With HSE12s, we obtain for Bi$_{2}$Ba$_{2}$O$_{2}$TeS$_{2}$ [C2/m, No. 12] an electron band mass of 0.35 m_0. With r2SCAN meta-GGA, we obtain for AlGa$_{2}$SbAs$_{2}$ [Cm, No. 8] an electron band mass of 0.07 m_0. With DFT (PBEsol), we obtain for Li$_{2}$NaBN$_{2}$ [I4/mmm, No. 139] an electron band mass of 0.49 m_0. With r2SCAN meta-GGA, we obtain for V$_{2}$GaCrO$_{8}$ [C2/m, No. 12] an electron band mass of 1.42 m_0. With DFT (PBEsol), we obtain for In$_{3}$Sc$_{2}$YN$_{6}$ [P3m1, No. 156] an electron band mass of 0.50 m_0. With r2SCAN+D3(BJ), we obtain for Cu$_{2}$YLaO$_{4}$ [P$\bar{3}$m1, No. 164] an electron band mass of 0.85 m_0. Calculations on Cd3Mg2STe4 [Imm2] with r2SCAN meta-GGA yield an electron band mass of 0.17 m_0. Calculations on MoSeTe [Pm] with LAK (remark: doubtful) yield an electron band mass of 0.66 m_0.